Relaxed structures from a DFT study of the gas-phase protolysis Ir(CH2CHCHCH2)Cp + HCl → Ir(CH2CHCHCH2)Cl + CpH

They can include metastable forms and fragments. Learned potentials proposed many of the starting structures.

The reactants' complex (9 C, 1 Cl, 12 H and 1 Ir atoms, singlet), relaxed in ωB97X-D3(BJ):
23
pbc="F F F"
Ir 0.035 0.188 0.056
C -0.241 0.475 -2.033
H -1.042 -0.135 -2.465
H 0.656 0.514 -2.661
C -0.572 1.681 -1.311
H -0.014 2.616 -1.414
C -1.559 1.534 -0.286
H -1.765 2.354 0.407
C -2.085 0.2 -0.117
H -2.668 0.019 0.792
H -2.465 -0.347 -0.987
C 0.64 -1.383 1.476
H 0.017 -2.248 1.698
C 0.634 -0.127 2.177
H 0.011 0.12 3.035
C 1.613 0.719 1.57
H 1.852 1.738 1.873
C 2.205 0.008 0.482
H 2.991 0.376 -0.177
C 1.611 -1.303 0.432
H 1.858 -2.097 -0.27
Cl -1.018 -3.047 -1.366
H -0.694 -1.855 -0.91
